Calculated properties

We ran ωB97X-D3(BJ) on gaseous iPr-fmd⁻ (singlet, anion of: the neutral radical of the N,N'-diisopropylformamidinato ligand) and found that its net Hirshfeld charge on each CH3 fragment is -0.07 e, its min. signed Hirshfeld charge on one CH unit is -0.03 e, its highest Hirshfeld charge on any CH group is 0.01 e, its minimum Hirshfeld atomic charge q(N) is -0.36 e and its most positive N net atomic charge by Hirshfeld partitioning is -0.32 e.

We ran ωB97X-D3(BJ) on gaseous IMe (name: 1,3-dimethylimidazol-2-ylidene) and found that its net Hirshfeld charge on each CH3 fragment is 0.12 e, its partial charge per N atom (Hirshfeld) is -0.06 e, its net Hirshfeld charge on each CH fragment is 0.03 e and its stockholder (Hirshfeld) charge on the C atom that carries no H is -0.18 e.